Simulation summary

1. orthorhombic KNbO₃: PBEsol mean electronic relative permittivity 5.549, long-wavelength refractive index (mean over directions) 2.356 [experiment: electronic permittivity = 4.5 (single crystal, at 1060 nm, square of refractive index at 1.06 um), refractive index = 2.33 (at 633 nm)]
2. RbBrF₂ (P6₃/mmc), +2.25% shear strain between [0001] and [1-100]: PBEsol mean electronic relative permittivity 2.174, long-wavelength refractive index (mean over directions) 1.474
3. Sn₂Pb₄SiO₈ (I4̄m2): r2SCAN mean electronic relative permittivity 4.852, long-wavelength refractive index (mean over directions) 2.203, birefringence (extraordinary less ordinary index) -0.034
4. Na₂ScSbSe₄ (P2/m): PBEsol (remark: doubtful) mean electronic relative permittivity 9.532, long-wavelength refractive index (mean over directions) 3.087